DFT results

## (101) face of α-cristobalite (SiO$_2$) bearing 4.9 single silanols (≡Si–OH) per square nanometre, reaction Ta-O-H* + GaMe3 → Ta-O-GaMe2* + CH4 (next cycle's ligand exchange; following O-H* + TaCl5 → O-TaCl4* + HCl and then O-TaCl4* + H2O → O-TaCl3(OH)* + HCl and then O-TaCl3(OH)* + H2O → O-TaCl2(OH)2* + HCl and then O-TaCl2(OH)2* + H2O → O-TaCl(OH)3* + HCl and then O-TaCl(OH)3* + H2O → O-Ta(OH)4* + HCl; the grafted Ta is bonded to one O and one OH of the surface), 1.63 nm² supercell
r2SCAN+rVV10 results
remark: this method missed its lab check on barriers; other bonds change too
ΔE‡ relative to the adsorbed reactants: 0.73 eV
ΔE‡ relative to separated reactants: -0.32 eV
E$_a$,rev (from adsorbed products): 1.66 eV

## reaction Al(CH$_3$)$_3$* → Al(CH$_3$)$_2$* + CH$_3$* on Al/Ir-terminated IrAl(110) precovered with 2.9 PF$_3$ per nm², surface cell area 1.02 nm²
rev-vdW-DF2 results
remark: this method missed its lab check on clean surfaces' barriers; a bond is so stretched that an adsorbate may be little more than its pieces; an adsorbed state may be short-lived; no saddle, as the path falls straight to the products
barrier along the proposed path, relative to the adsorbed reactant: 0.11 eV

## Mn substituting for Al at the Σ5 (210)[001] symmetric tilt grain boundary in NiAl with the CsCl structure, Al substitutional site, 3.5 Å off the boundary plane, 1 solute/0.73 nm²
r2SCAN results
remark: not checked against measurements
ΔE$_{seg}$ from a substitutional site in bulk NiAl (negative = attractive): 0.06 eV

## B1 magnesium oxide, vacancy-mediated Cd diffusion on the Mg sublattice, path: the lowest for long-range travel, charge -2
r2SCAN results
remark: not checked against measurements
lowest principal component of the activation elastic dipole tensor, transition state minus the orientation average of the ground state (positive if the crystal expands): -1.2 eV
intermediate principal component of the activation elastic dipole, saddle point minus orientation-averaged ground state (positive if it expands the crystal): 2.2 eV
maximum eigenvalue of the elastic dipole difference P$_{saddle}$ − ⟨P$_{gs}$⟩, with ⟨ ⟩ the average over orientations (positive = expansive): 15.8 eV

## amorphous indium-gallium oxide (2:1 In:Ga), O atom (bonded to 4 In; 2.91 Å from the defect) at an O vacancy holding one H (charge -1; as H on metal; the missing O was bonded to 4 In; nearest metals In at 2.1 Å, In at 2.2 Å, In at 2.3 Å, In at 2.4 Å and Ga at 2.7 Å)
r2SCAN results
remark: not checked against measurements; a learned potential made the glass; it may ionize in a larger cell; metals trap two of the electrons, and in HSE06 such forms are almost never as stable as charge +1; without the cell's charged background, about 0.2 eV higher per unit of positive charge; with the core hole its sign may differ
initial-state O 1s core-level binding energy shift relative to the O average in the defect-free film: 0.60 eV
initial-state ΔBE(O 1s) vs. the same atom without the defect: 0.19 eV

## Ge4Se3S [P-1], interstitial Pd, an ordered alloy
r2SCAN+rVV10 with HSE06 band edges results
remark: a lower state may be missing; a further charge may be stable; a charge may not be stable
upper limit of the stable charge-state range: 2 e
minimum stable charge q$_{min}$: 0.00 e

## 4H-SiC(1$\bar{1}$00) with an overlayer of SiO$_2$, Si atom (bonded to 3 C at 1.86 to 1.88 Å; 0.0 Å from the defect's centre; 0.4 Å into the 4H-SiC from the interface) at a Si dangling bond (backed by three C) (charge 0; spin moment 1 μB; 0.4 Å into the 4H-SiC from the interface) in a stack
HSE06 results
remark: one small model of the interface
Si IAO charge (ground state): 0.78 e

## rearranged form of bare monoclinic HfO2(001), then modified (O replaced by 2 Br: 0.9 per nm²), recoil ejection of HfBr from the surface, kick along the outward normal to the group HfBr as a whole with ligands that it shared with its neighbours, which has 4 Hf-O and 1 Hf-Br bonds to the surface and whose Hf lies 1.93 Å below the highest atom, 1.06 nm² cell at 0 K, one trajectory after a recoil of 22.05 eV, the departing fragment being the kicked atoms with any ligands that hung on them, less any that have broken away
r2SCAN molecular dynamics results
vertical rise of the escaping fragment at 118.91 fs: 3.54 Å
vertical rise of the escaping fragment at 142.34 fs: 4.00 Å
vertical rise of the escaping fragment at 175.34 fs: 4.53 Å
vertical rise of the escaping fragment at 211.34 fs: 5.02 Å
vertical rise of the escaping fragment at 250.34 fs: 5.53 Å

## rutile titanium dioxide, Hg substitutional on Ti, spin magnetic moments of 0 and 1 μB in charge states +2 and +1, respectively
HISS results
remark: one charge is never the lowest (negative U); depends on the cell's size; this method missed its lab check
double donor level (2+/+) above E$_v$: 1.30 eV
double donor level (2+/+) below E$_c$: 2.85 eV

## reaction Al(CH3)3* → Al(CH3)2* + CH3* on Al-terminated γ-TiAl(110) precovered with 3.7 CH3CH(CH3)O per nm², surface cell area 1.37 nm²
r2SCAN+rVV10//rev-vdW-DF2 results
remark: the same calculation in rev-vdW-DF2 missed its lab check on clean surfaces' barriers; an adsorbed state may be short-lived; it may split as it lands; the layer rearranges into a higher form than its reference, and a lower one may exist; the search may have missed a lower arrangement of the layer; the barrier may be far too high, as the top wasn't joined to the reactant; no saddle, as the path falls straight to the products; the slab's lower magnetic state isn't used
barrier along the proposed path, relative to the adsorbed reactant: 0.36 eV

## interstitial N in the subsurface of ferromagnetic Ni(111), weakest-bound N at 4.2 atoms/nm² (2/cell), most stable subsurface site at depth ≤ 2.15 Å, others still adsorbed
rev-vdW-DF2 results
remark: this method missed its lab check on pure metals
relative energy (on-surface nitrogen taken as zero): 0.50 eV

## bare wurtzite ZnO(10-10), ordered monolayer of the phosphonic acid C6H2F5O3P (R-PO(OH)2 → RPO3H* + H*, R = pentafluorophenyl, H* on a surface anion), 2.98 molecules per nm², 1 per cell
r2SCAN+rVV10 on rev-vdW-DF2 geometries results
remark: this kind of calculation missed its lab check; such changes were mostly too negative
work function change upon coating (vacuum level shift, no band bending): 0.99 eV

## amorphous In-Ga-Zn oxide (In:Ga:Zn = 2:1:3), In atom (with a share of the trapped electrons; neighbours O at 2.23, 2.31 and 2.32 Å; nearest metal Zn at 3.07 Å; 4.09 Å from the defect) at interstitial H (charge -1; as a hydroxyl; nearest metals Zn at 2.3 Å, In at 2.5 Å, Zn at 2.6 Å, In at 2.8 Å and In at 2.8 Å)
LAK on r2SCAN geometries results
remark: such values missed their lab check, which had only other elements; a learned potential made the glass; it may ionize in a larger cell; metals trap two of the electrons, and in HSE06 such forms are almost never as stable as charge +1
¹¹⁵In quadrupolar coupling constant C_Q: 145 MHz
electric-field-gradient (EFG) asymmetry η: 0.68

## reaction Ru(acac)2(CO)$_2$* → Ru(CH$_3$C(O)CHC(CH$_2$)O)(acac)(CO)$_2$* + H* on Ru(0001) precovered with 12.6 Si per nm², 1.59 nm² cell, acac: acetylacetonate
harmonic transition-state theory on optB88-vdW//rev-vdW-DF2 results
remark: the same calculation in rev-vdW-DF2 missed its lab check on clean surfaces' barriers; the surface itself rearranges; an adsorbed state may be short-lived; the layer has a lower arrangement that the search missed; the search may have missed a lower arrangement of the layer; DFT didn't follow the whole path; may be too fast, as any rise to the separated fragments isn't counted
log10 of the forward rate coefficient in s⁻¹ at 200 °C: 1.7
log10 of the forward rate coefficient in s⁻¹ at 300 °C: 3.3
log10 of the forward rate coefficient in s⁻¹ at 400 °C: 4.4

## β-Si3N4(0001) with 6.0 NH2 and 6.0 NH per nm², reaction N-Zr(NEtMe)3* + N2H4 → N-Zr(NEtMe)2(NHNH2)* + HNEtMe (co-reactant's ligand exchange; following N-H* + Zr(NEtMe)4 → N-Zr(NEtMe)3* + HNEtMe; the grafted Zr is bonded to one NH and one NH2 of the surface), 1.50 nm² cell
transition-state theory on r2SCAN+rVV10 results
remark: this method missed its lab check on barriers
log_10 k(100 °C) for barrier crossing by the adsorbed reactant (k in s⁻¹): -1.6
log_10 k(200 °C) for barrier crossing by the adsorbed reactant (k in s⁻¹): 1.5
log_10 k(300 °C) for barrier crossing by the adsorbed reactant (k in s⁻¹): 3.5
log_10 k(400 °C) for barrier crossing by the adsorbed reactant (k in s⁻¹): 4.9

## c-silicon, complex formed by Se at a substitutional site and an interstitial Cl atom, charge 0, spin 1/2, about Cs symmetry, nucleus: Si with 4 Si at 2.35 to 2.36 Å, 4.65 Å from the atom with the most spin, mean of 2 alike
PBEsol on HSE06 geometries results
remark: probably depends on the cell's size; sensitive to the k-mesh; the isotropic part lacks core polarization
²⁹Si a$_{iso}$: -24.5 MHz
silicon-29 dipolar hyperfine coupling constant (A∥ − A$_{iso}$)/2: -0.12 MHz

## hydroxylated α-Al$_2$O$_3$(1$\bar{1}$02) (4.1 terminal OH/nm², 4.1 bridging OH/nm²), Hf atom (bonded to 4 Cl, and to 3 O of the surface) of intact adsorbed HfCl4, coverage 0.82 × 10¹⁴ cm⁻²
PBEsol ΔSCF on r2SCAN+rVV10 geometries results
remark: not checked against measurements; a bond of the surface opens; less sure for a transition metal in a compound
Hf 4f7/2 BE shift from Hf with 4 bonded Cl neighbors in HfCl$_4$ vapor: -2.28 eV

## amorphous InGaZnO4 of low density (5.53 g/cm³), In atom (bonded to 5 O; 3.21 Å from the defect) at an O vacancy holding one H (charge -1; as H on metal; the missing O was bonded to 1 Ga and 2 Zn; nearest metals Zn at 1.2 Å, Zn at 1.8 Å, Ga at 1.9 Å, Zn at 3.3 Å and Ga at 3.8 Å)
r2SCAN results
remark: such values missed their lab check, which had only other elements; a learned potential made the glass; it may ionize in a larger cell; metals trap two of the electrons, and in HSE06 such forms are almost never as stable as charge +1; the sign means little, as η is near 1
¹¹⁵In quadrupolar coupling constant C_Q: 183 MHz
electric-field-gradient (EFG) asymmetry η: 0.90

## sinoite (disilicon dinitride oxide), complex formed by a B substitutional on Si and a P substitutional on Si, charge -1, spin 1/2, about C1 symmetry, nucleus: N with 1 B at 1.59 Å, 1 P at 1.68 Å and 1 Si at 1.74 Å, 1.68 Å from the atom with the most spin
PBEsol on HSE06 geometries results
remark: this charge is never the stable one
¹⁴N isotropic hyperfine coupling constant: 80.4 MHz
axial part b of the ¹⁴N hyperfine interaction (A∥ = a$_{iso}$ + 2b): 5.63 MHz
e²Qq/h (¹⁴N): -2.08 MHz
Voronoi atomic spin population ρ: 0.120 electrons

## CuAu-I ordered InGaAs$_2$, complex formed by a Si substitutional on Ga and a Zn substitutional on Ga, ordered alloy, lowest-energy configuration for each charge state
DD-r2SCAN results
remark: not checked against measurements
lowest eigenvalue of the elastic dipole tensor in charge state 0 (positive for lattice expansion): -2.1 eV
middle principal value of the elastic dipole tensor P$_{ij}$ at q = 0 (positive = expands the crystal): -1.9 eV
highest principal component of the elastic dipole tensor, P$_{max}$ (charge state 0, positive for expansion of the host): -1.7 eV

## In$_2$O$_3$ in the amorphous state, O atom (bonded to 3 In at 2.04 to 2.11 Å) (the lower in coupling of 2 such), defect-free, melt-quenched sample 7
LAK on r2SCAN geometries results
remark: such values missed their lab check; a learned potential made the glass
NQCC C_Q for ¹⁷O: 4.60 MHz

## GaN(10$\bar{1}$0) with all outermost Ga and N atoms singly capped by F and H respectively, etch step *Ga + *NH2 + HF(g) → *Ga-F + NH3(g) (HF turning NH2 into NH3; once the site has reacted with 1 HF), 0.99 nm² surface cell
r2SCAN+rVV10 results
remark: the saddle covers only a later part of the step
zero-point energy term ΔZPE in the reaction barrier from the adsorbed state: -0.04 eV
ZPE correction to the transition-state energy relative to the separated reactants: 0.04 eV

## protonolysis reaction SiI(CH$_3$)$_3$(g) + HI(g) → SiI$_2$(CH$_3$)$_2$(g) + CH$_4$(g)
transition-state theory with Eckart tunneling on ωB97M-V//ωB97X-D3(BJ) results
remark: this method missed its lab check on rates
log10 k at 100 °C (high-pressure limit, k in cm³ molecule⁻¹ s⁻¹): -35.3
log10 k at 200 °C (high-pressure limit, k in cm³ molecule⁻¹ s⁻¹): -30.7
log10 k at 300 °C (high-pressure limit, k in cm³ molecule⁻¹ s⁻¹): -27.7
log10 k at 400 °C (high-pressure limit, k in cm³ molecule⁻¹ s⁻¹): -25.6

## short-circuited Ir(111)/Hf$_{0.5}$Zr$_{0.5}$O$_2$(111)/Ir(111) capacitor with the film in the ferroelectric Pca2_1 phase, 6 cation planes thick, ordered alloy, fcc Ir strained to fit the film, abrupt single-domain model, polarization counted from cubic fluorite, with 1/2 O removed for each outermost cation at its top interface, polarized toward the top interface
RPBE on r2SCAN+rVV10 geometries results
remark: not checked against measurements
change in conduction band offset at the top electrode relative to the stoichiometric interface: -0.28 eV